crystal  case  functional  remark  EIS relative to neutral DB + H2(g) [eV]  TS energy referenced to the separated reactants, neutral dangling bond and gas-phase H2 [eV]  FS energy referenced to the separated reactants, neutral dangling bond and gas-phase H2 [eV]
near-interface trivalent silicon (two Si back bonds, one O back bond), Al2O3/SiO2 bilayer on Si(001)  0.5 Å into the Si from interface 1, the upper (001) face of Si against SiO2, total charge 0, reaction: Si• + H2 → Si-H + H  HSE06 hybrid DFT  one path at one site in one model; the released atom ends up bonded, not free; this method missed its lab check  0.25  1.11  0.32